Crystal & Symmetry & Case & Method & Remark & Result \\
\hline
CsYCdSe$_3$ & Cmcm & cobalt incorporated on the yttrium sublattice & r2SCAN+rVV10 with HSE06 band edges & - & ZPL position for electron capture by a center of charge 0 2.13 eV; Franck–Condon shift for electron capture at charge 0 0.62 eV; mean phonon energy E$_{ph}$ for capture of an electron by the 0 charge state 18 meV; lower-bound Huang-Rhys factor for capture of an electron by the defect with charge 0 34.2; classical barrier for nonradiative electron capture in the 0 charge state 0.92 eV; PL peak position for radiative electron capture by the 0 charge state 1.51 eV \\
Zr$_3$Sb (100) & I$\bar{4}$ & ZrSb-terminated, with Zr beneath & r2SCAN & - & surface energy γ 1.69 J m⁻² \\
BaPt2Sb2 & C2/m & (001) surface, ending in half a plane of Ba over Pt & r2SCAN & - & WF 1.59 eV \\
russellite bismuth tungstate & - & neutral bismuth vacancy defect, site 4a at 0.02 0.58 0.49, Bi-rich & r2SCAN & - & formation energy before geometry optimization 8.99 eV; variation of the total magnetic moment 1 μ_B \\
Sr$_6$SeS$_5$ & C2/m & nitrogen incorporated on the sulfur sublattice, site 4h at 0 0.17 0.5 & HSE06 & further charges may be stable & transition level (2+/0) above E$_v$ 0.80 eV; transition level (2+/0) below E$_c$ 2.55 eV; acceptor level (0/1-) above E$_v$ 1.78 eV; acceptor level (0/1-) below E$_c$ 1.58 eV \\
Sr$_2$BiInSe$_5$ (100) & Cmc2$_1$ & Sr$_2$BiInSe$_5$-terminated, with Sr$_2$BiInSe$_5$ beneath, from the bulk band edges & HSE06 & - & ionization energy 5.23 eV \\
alpha-La$_3$Al$_{11}$ (100) & - & La$_3$Al$_{11}$-terminated, with La$_3$Al$_{11}$ beneath & r2SCAN & - & WF 3.77 eV \\
La$_2$SnS$_5$ (010) & Pbam & terminated by a half layer of SnS, with S beneath & r2SCAN & - & mean in-plane tensile surface stress 0.5 N/m \\
Ba2B10O17 & P-1 & - & r2SCAN & - & B–O nearest-neighbor distance 1.35 Å; Ba–O nearest-neighbor distance 2.70 Å \\
intermetallic NdAu3Al7(01-12) surface & R-3c, #167 & top layer half a plane of Al, then Au and, on the other side, top layer half a plane of Al, then Al and AuAl & r2SCAN & - & surface energy γ̄ (mean of top and bottom surfaces) 1.42 J m⁻²; mean surface stress (f$_{xx}$ + f$_{yy}$)/2 (tension positive) 0.9 N/m \\
CsAgO & I4/mmm & interstitial Ag & r2SCAN+rVV10 with HSE06 band edges & - & donor level (1+/0) above E$_v$ 0.70 eV; donor level (1+/0) below E$_c$ 2.05 eV; acceptor level (0/1-) above E$_v$ 1.99 eV; acceptor level (0/1-) below E$_c$ 0.76 eV \\
wurtzstannite Cu$_2$HgGeS$_4$ & - & holmium incorporated on the mercury sublattice & HSE06 & 4f levels left out & donor level (1+/0) above E$_v$ 1.18 eV; donor level (1+/0) below E$_c$ 0.01 eV \\
rhodonite (manganese metasilicate) & - & single Mn ↔ Si site swap, charge: 0 & r2SCAN+U & ends as another defect, in which an exchanged atom lies far from the site that it was given & formation energy of a pair of neighbouring anti-site defects 1.22 eV \\
Dy3CuGeS7 & P63 & (10-10) surface, ending in half a plane of Cu over 2 S, from the bulk band edges & HSE06 & 4f levels left out & electron affinity 3.27 eV \\
C$_4$H$_4$BrCsN$_2$O$_3$ (111) & P2$_1$/c & H-terminated, with OHBr beneath, from the bulk band edges & r2SCAN+rVV10 & - & electron affinity 2.64 eV \\
terbium thiophosphate (101) & I4$_1$/acd & terminated by 3 S, with Tb$_2$S$_2$ beneath, from the bulk band edges & HSE06 & 4f levels left out & electron affinity 3.42 eV \\
ordered Cd$_{0.875}$Zn$_{0.125}$Te & F$\bar{4}$3m & tellurium-on-cadmium antisite defect, site 4a at 0 0 0 & r2SCAN+rVV10 with HSE06 band edges & further charges may be stable & double donor level (2+/1+) above E$_v$ 0.15 eV; double donor level (2+/1+) below E$_c$ 1.45 eV; donor level (1+/0) above E$_v$ 0.57 eV; donor level (1+/0) below E$_c$ 1.04 eV \\
Mo$_{0.743}$W$_{0.257}$Se$_2$ & R3m & randomly mixed alloy & r2SCAN+rVV10 & - & cell volume per atom 20.7 A^3/atom \\
erbium phosphate & I4$_1$/amd & hydrogen interstitial & HSE06 & further charges may be stable; 4f levels left out & transition level (1+/1-) above E$_v$ 4.99 eV; transition level (1+/1-) below E$_c$ 3.10 eV \\
GeSiSe$_3$ & C2/m & electron self-trapping & r2SCAN+rVV10 & no self-trapped carrier was found & trapping energy E$_{trap}$ 0.00 eV \\
Cu$_2$HgSiTe$_3$Se & Cm & mercury vacancy defect, in the growth that favours it most & r2SCAN+rVV10 with HSE06 band edges & - & formation energy E$_f$ of the defect with charge 0 for a Fermi level at the top of the valence band 1.28 eV; formation energy E$_f$ of the defect with charge -1 for a Fermi level at the top of the valence band 1.30 eV; formation energy E$_f$ of the defect with charge -2 for a Fermi level at the top of the valence band 1.39 eV \\
LaPS$_4$ & I4$_1$/acd & europium incorporated on the lanthanum sublattice, site 8b at 0 0.25 0.12 & r2SCAN+rVV10 with HSE06 band edges & - & acceptor level (0/1-) above E$_v$ 1.77 eV; acceptor level (0/1-) below E$_c$ 1.76 eV \\
Sr$_2$O(CN$_2$) & R$\bar{3}$m & nitrogen-on-oxygen antisite defect & r2SCAN with HSE06 band edges & - & photoluminescence linewidth at 300 K for recombination of a conduction-band electron with the defect in charge state 0 0.53 eV \\
orthorhombic copper cadmium germanium sulfide & - & sulfur vacancy defect, site 4b at 0.23 0.84 0.86, in the growth that favours it most & r2SCAN with HSE06 band edges & further charges may be stable & formation energy (E$_F$ = E$_g$/2) 1.34 eV \\